DFT results

Crystal, Symmetry, System, Theory, Remark, Result
the aqueous cleavage of the Si-N bond of Si(CH3)3-NHSiH3 (a cluster model of SiCN) by H2PO4⁻, -, "3 further explicit waters, etchant at 1 mol/L, direct path with no adduct", ωB97M-V/SMD//B3LYP-D4, this method missed its lab check; ωB97M-V's Si-N barriers are far below those from measured etch rates, gas-phase electronic part of the Gibbs energy barrier at 25 °C 196.8 kJ/mol; continuum solvation part of the Gibbs energy barrier at 25 °C -176.1 kJ/mol; zero-point part of the Gibbs energy barrier at 25 °C 11.4 kJ/mol; thermal enthalpy part of the Gibbs energy barrier at 25 °C 0.4 kJ/mol; entropic (-TΔS) part of the Gibbs energy barrier at 25 °C 52.2 kJ/mol
aminated (001)-oriented monoclinic HfO2 with surface densities of 3.8 nm⁻² for bridging NH2 and 3.8 nm⁻² for bridging OH, -, "surface Hf atom (bonded to 5 O and N, and to O of the adsorbate; 1.2 Å below the adsorbate-free surface's top heavy atom) beside intact adsorbed EtOH, surface coverage 0.95 nm⁻²", r2SCAN ΔSCF on r2SCAN+rVV10 geometries, "its lab check passed, but had no case like this; the surface is metastable, as it has a lower form; less sure for a transition metal in a compound", core-level Hf 4f7/2 binding-energy shift (relative to the substrate's own line) -0.15 eV; initial-state part of the Hf 4f7/2 shift (relative to the substrate's own line) -0.31 eV; final-state (screening) part of the Hf 4f7/2 shift (relative to the substrate's own line) 0.16 eV
the aqueous cleavage of the Si-O bond of Si-OH at a bridgehead of the cage Si(OSiH2O)3SiH (a cluster model of SiO2) by H3PO4, -, "3 further explicit waters, etchant at 1 mol/L, associative path", ωB97M-V/SMD//B3LYP-D4, this method missed its lab check, electronic energy of the reactant complex relative to the separated reactants -48.4 kJ/mol; electronic energy of the first transition state relative to the separated reactants (Si-O forms) -19.8 kJ/mol; electronic energy of the first intermediate relative to the separated reactants (adduct) -26.7 kJ/mol; electronic energy of the second transition state relative to the separated reactants (H transfer) -6.6 kJ/mol; electronic energy of the second intermediate relative to the separated reactants (adduct) -20.1 kJ/mol; electronic energy of the third transition state relative to the separated reactants (Si-O breaks) -14.9 kJ/mol
alpha-cristobalite SiO2 (101) surface carrying 4.9 × 10¹⁴ single silanols/cm², -, "band of the Si-O stretch of OH bonded to Si (mixed with the motion of the slab's own bonds; one mode per cell) at the reacting site after the step O-HfCl3* + H2 → O-HfHCl2* + HCl (earlier: HfCl4 binds at O-H and loses Cl as HCl), computational cell 1.6 nm² in area", DFT (PBEsol), "not checked against measurements; the product may have lower forms; rough, from few k-points", "infrared intensity (per cell, summed over both in-plane directions) 34 km/mol"
rutile SnO2, P42/mnm, "Ga on Sn's site next to a vacancy of O, charge +2, spin 1/2, about Cs symmetry, nucleus: Sn with 6 O at 2.04 to 2.10 Å, 4.85 Å from the atom with the most spin, mean of 2 alike", r2SCAN on HSE06 geometries, the isotropic part lacks core polarization, isotropic ¹¹⁹Sn hyperfine coupling a 20.4 MHz; axial ¹¹⁹Sn hyperfine coupling b (A∥ = a + 2b) -0.48 MHz
"GaN (wurtzite), Mg content 37.5% and W content 12.5% of cation sites", -, "zero stress, one Ga24Mg18W6N48 special quasirandom structure (SQS)", HSE06 on r2SCAN+rVV10 geometries, this method missed its lab check, calculated band gap (counting any defect levels) 0.9 eV
bixbyite In2O3, Ia-3, "In vacancy defect adjacent to Ti replacing In, Q = -2 e, one In site with CN = 6, d(In–O) = 2.18 Å, the other with CN = 6, d(In–O) = 2.13–2.23 Å", r2SCAN meta-GGA, -, Bader charge of O (mean over 2 atoms 1.5 Å from the defect's centre) -1.19 e; Bader charge of O (mean over 3 atoms 2.8 Å from the defect's centre) -1.27 e; Bader charge of In (one atom 2.8 Å from the defect's centre) 1.93 e; Bader charge of In (one atom 2.9 Å from the defect's centre) 1.93 e; Bader charge of O (one atom 3.0 Å from the defect's centre) -1.25 e; Bader charge of O (one atom 3.2 Å from the defect's centre) -1.30 e
low-density amorphous structure of InGaZnO4 at 4.75 grams per cubic centimetre, -, "Zn atom (bonded to 4 O; 2.56 Å from the defect) at an O vacancy with one H 4.1 Å away (charge +1; as H on metal; the missing O was bonded to 2 Ga and 1 Zn; the metals nearest to the vacant site are Zn at 2.0 Å, Ga at 2.5 Å, Ga at 3.3 Å, In at 3.6 Å and In at 3.7 Å)", HSE06 on r2SCAN geometries, such values missed their lab check; a learned potential made the glass; includes a lasting rearrangement of the glass, quadrupole coupling C_Q of ⁶⁷Zn 30.0 MHz
4H-CSi, P63mc, "interstitial N atom adjacent to a C self-interstitial, ground-state structure at each charge state q", DD-r2SCAN, not checked against measurements, "lowest principal value of the elastic dipole (positive if it expands the crystal) (charge +1, Fermi level at the valence band top) 5.3 eV; middle principal value of the elastic dipole (positive if it expands the crystal) (charge +1, Fermi level at the valence band top) 13.7 eV; highest principal value of the elastic dipole (positive if it expands the crystal) (charge +1, Fermi level at the valence band top) 62.9 eV"
aqueous oxidation of the Si-Si bond of SiH(OSiH3)(SiH3)-SiH3 (a cluster model of silicon's native oxide) by H2O2 with F⁻, -, "1 mol dm⁻³ preassociated etchant, 3 further water molecules treated explicitly, oxidation in more than one elementary step", PBE0-D3(BJ)/SMD//B3LYP-D4, this method missed its lab check, "Gibbs energy of the reactant complex relative to the separated reactants (25 °C) 28.2 kJ/mol; Gibbs energy of the first transition state relative to the separated reactants (Si-O forms and H transfer, 25 °C) 47.0 kJ/mol; Gibbs energy of the intermediate relative to the separated reactants (adduct, 25 °C) 46.9 kJ/mol; Gibbs energy of the second transition state relative to the separated reactants (Si-O forms, Si-Si breaks, O-O breaks and H transfer, 25 °C) 70.5 kJ/mol; Gibbs energy of the product complex relative to the separated reactants (25 °C) -478.5 kJ/mol"
amorphous In-Ga-Zn oxide (In:Ga:Zn = 2:3:1), -, "O atom (bonded to 3 Ga at 1.86 to 1.99 Å), defect-free, quenched sample 4", LAK on r2SCAN geometries, such values missed their lab check; a learned potential made the glass, quadrupole coupling C_Q of ¹⁷O 3.57 MHz
monoclinic O2Zr, -, "Nb replacing Zr adjacent to Ge replacing Zr, ground-state structure at each charge state q", r2SCAN meta-GGA, its two charges lie on unlike sites or axes; not checked against measurements, transition level above valence band (-1/-2) 3.57 eV; pressure coefficient of the transition level's height above the valence band (-1/-2) 23 meV/GPa; pressure coefficient of the transition level's depth below the conduction band (-1/-2) -22 meV/GPa
AlMo3, Pm-3n, La replacing Al, r2SCAN meta-GGA, -, magnetic moment of La 0 μB; relaxation volume 13.6 Å³; shortest La-Mo distance 2.86 Å
amorphous Ga-Zn mixed oxide with a molar Ga-to-Zn ratio of 5:1, -, "Ga atom (neighbours O at 1.80, 1.81 and 1.82 Å; H at 1.66 Å; nearest metal Ga at 3.06 Å; 1.66 Å from the defect) at an O vacancy holding one H (charge +1; as H on metal; the missing O was bonded to 3 Ga and 1 Zn; nearest metals Ga at 1.7 Å, Ga at 2.1 Å, Ga at 2.3 Å, Zn at 2.8 Å and Ga at 3.5 Å)", LAK on r2SCAN geometries, such values missed their lab check; a learned potential made the glass, quadrupole coupling C_Q of ⁷¹Ga 14.9 MHz; field-gradient asymmetry η 0.57
amorphous In-Ga mixed oxide with a molar In-to-Ga ratio of 1:1, -, "O atom (neighbours Ga at 2.01 Å (which has 4 O), In at 2.17 Å (5 O), In at 2.19 Å (6 O), In at 2.22 Å (5 O); 1.63 Å from the defect) at an O vacancy (charge +2; the missing O was bonded to 4 In; nearest metals In at 2.1 Å, In at 2.2 Å, In at 2.2 Å, In at 2.2 Å and Ga at 3.4 Å), broadening width 1 eV, energies corrected to reproduce the experimental peak in ZnO", LAK with a full core hole on r2SCAN geometries, such values missed their lab check; a learned potential made the glass, onset of the O K-edge absorption (where the cross-section reaches 0.25 Mb) 532.05 eV; centroid of the O K-edge absorption (over 528 to 548 eV) 538.23 eV; peak energy of the O K-edge absorption (1st of 4 peaks) 533.7 eV; peak energy of the O K-edge absorption (2nd of 4 peaks) 536.8 eV; peak energy of the O K-edge absorption (3rd of 4 peaks) 541.3 eV; peak energy of the O K-edge absorption (4th of 4 peaks) 546.6 eV
elementary step AlH(CH3)* + * → AlH* + CH3* on Al-terminated NiAl(100), -, -, optB88-vdW//rev-vdW-DF2, the same calculation in rev-vdW-DF2 missed its lab check, activation barrier from the adsorbed reactant 0.71 eV
polar o-ZrO2 co-doped on the cation sublattice with Ge (6.25%) and Sn (6.25%), -, "stress-free boundary conditions, one quasirandom Zr28Ge2Sn2O64 simulation cell, whole-cell polarization switching that swaps polar and spacer layers", DFT (PBEsol), not checked against measurements, "switching barrier 11.3 meV per formula unit; energy of the reversed state relative to the start, with the dopants left in place -4.8 meV per formula unit; spontaneous polarization (half the charge switched along c) 39.8 μC/cm²"
"Mg-doped AlAs (F-43m, 3.4×10²⁰ cm⁻³, 1.56% of Al sites substituted)", -, "neutral dopants arranged periodically, fixed undoped r2SCAN cell, without spin-orbit interaction", r2SCAN meta-GGA, not checked against measurements, shift of the valence band edge on doping (aligned at the host's cores) 0.056 eV; spectral weight kept by the valence band edge 90 %; share of the valence band edge on Mg 0.7 %; shift of the conduction band edge on doping (aligned at the host's cores) 0.025 eV; spectral weight kept by the conduction band edge 99 %; share of the conduction band edge on Mg 0.2 %
corundum (Al2O3), -, "Al vacancy defect adjacent to Ga replacing Al, charge -1, spin 1, about C1 symmetry, nucleus: Al with 6 O at 1.83 to 1.96 Å, 1.87 Å from the atom with the most spin", DD-PBE0 on HSE06 geometries, the isotropic part lacks core polarization, isotropic ²⁷Al hyperfine coupling a -12.3 MHz; axial ²⁷Al hyperfine coupling b (A∥ = a + 2b) 0.64 MHz
NTi2, P42/mnm, "I bound to the Ti vacancy, I surrounded by 8 Ti and 2 N, with matrix N pushed off the regular sites", PBEsol on rescaled r2SCAN geometries, "not checked against measurements; the lowest interstitial has a host atom off its site, which may take a high barrier to reach; in the undisturbed crystal it would dissolve less, bind to vacancies more strongly and perhaps move faster; the small cell strains the interstitial, raising its energy", "binding energy of interstitial I to the vacancy (positive if they attract, without zero-point energy) 5.57 eV; binding energy of interstitial I to the vacancy (positive if they attract, with zero-point energy from r2SCAN) 5.58 eV"
the gas-phase abstraction SiCl(CH3)3 + NH2 → SiCl(CH2)(CH3)2 + NH3, -, -, ωB97M-V//ωB97X-D3(BJ), -, Eckart tunneling factor at the highest transition state (100 °C) 9.8; Eckart tunneling factor at the highest transition state (200 °C) 3.9; Eckart tunneling factor at the highest transition state (300 °C) 2.5; Eckart tunneling factor at the highest transition state (400 °C) 2
reaction Rh(MeCp)(chd)* + O* → Rh(chd)* + cyclo[C(CH3)(O)CHCHCHCH]* on Rh(211), -, "chd: 1,3-cyclohexadiene", harmonic transition-state theory on rev-vdW-DF2, "this method missed its lab check on barriers; an adsorbate's ring lies on the surface, and has nearly left its metal; the barrier may be too low, as DFT didn't follow the whole path; only an estimate, as no saddle converged", "log10 of the forward rate constant in s⁻¹ (200 °C, per site at unit coverages) 0.3; log10 of the forward rate constant in s⁻¹ (300 °C, per site at unit coverages) 2.5; log10 of the forward rate constant in s⁻¹ (400 °C, per site at unit coverages) 4.1"
Ru_Al substitution at the Σ5 (310)[001] STGB in Cu3Au-type Al3Sc, -, areal solute density 0.95 atoms/nm², DFT (PBEsol), not checked against measurements, segregation energy from the same sort of site in bulk Al3Sc (negative if bound) (most stable site) -1.51 eV
α-quartz GeO2, P3121, "Ti replacing Ge, charge +1, spin 1/2, about C1 symmetry, nucleus: Ge with 4 O at 1.73 to 1.75 Å, 3.64 Å from the atom with the most spin", HSE06 hybrid DFT, "a lower, rearranged state exists; the isotropic part lacks core polarization", isotropic ⁷³Ge hyperfine coupling a 1.06 MHz; axial ⁷³Ge hyperfine coupling b (A∥ = a + 2b) -0.06 MHz